Calculated properties

crystal; symmetry; theory; volume [Å³ per atom]
NaLi2BN2; I4mm; DFT (r2SCAN); 11